Calculated properties

Compound; System; Theory; Remark; Thermodynamic transition level ε(+2/0) relative to the valence band maximum, uniaxial stress along [100] giving -1% strain [eV]
beta-Ga2O3; Li_Ga-S_O complex, minimum-energy configuration at every charge state; HSE06; "its two charges lie on unlike sites or axes; a charge isn't stable at this strain; not checked against measurements"; 2.521